DFT results

With revTPSS, we obtain for Ta3Pt in P4/nmm, tetragonal a density ρ of 18.00 g cm⁻³ and a density of states at the Fermi energy of 0.92 per eV per atom.

Calculations on Ni2IrGa3 in Cmmm, orthorhombic with r2SCAN yield a density ρ of 9.57 g cm⁻³, an energy above the convex hull of competing phases of 6 meV per atom, a cohesive energy of 4.57 eV/atom and a density of states at the Fermi energy of 0.32 per eV per atom.

Calculations on Ba2AgP in R-3m, rhombohedral with r2SCAN yield a density ρ of 4.43 g cm⁻³, an energy above the convex hull of competing phases of 100 meV per atom and a cohesive energy of 3.37 eV/atom.

Calculations on CsAl2Ti4N3 in P-3, trigonal (without spin polarization) with r2SCAN+rVV10 yield a density ρ of 3.28 g cm⁻³, a cohesive energy of 5.49 eV/atom and a density of states at the Fermi energy of 0.537 per eV per atom.

Calculations on (COS)2(CO2)9 in Pc, monoclinic with r2SCAN+rVV10 yield a density ρ of 1.74 g cm⁻³, an energy above the convex hull of competing phases of 35 meV per atom and a cohesive energy of 5.71 eV/atom.

With r2SCAN, we obtain for UCo2AsN in Cmcm a density ρ of 11.09 g cm⁻³, an energy above the convex hull of competing phases of 168 meV per atom, a cohesive energy of 5.20 eV/atom and a density of states at the Fermi energy of 0.57 per eV per atom.

With r2SCAN+rVV10, we obtain for Mg8Sn3Se14 in P2/c, monoclinic a density ρ of 4.84 g cm⁻³, an energy above the convex hull of competing phases of 22 meV per atom and a cohesive energy of 3.58 eV/atom.

Calculations on Ni4B3 in P21/c with r2SCAN yield a density ρ of 7.61 g cm⁻³, an energy above the convex hull of competing phases of 5 meV per atom, a cohesive energy of 5.59 eV/atom and a density of states at the Fermi energy of 0.39 per eV per atom. In the lab, Ni4B3 (phase not stated) shows a density of 7.56 g/cm³ (X-ray).